DFT results

With MACE-MPA-0 (machine-learned potential), we obtain for rhombohedral ZrTi3N4 (R-3m) (+1.6% biaxial strain in the (0001) plane, other dimensions held) an E_strain of 9.255 meV atom⁻¹ and a mean in-plane stress (negative in compression) of 8.729 GPa.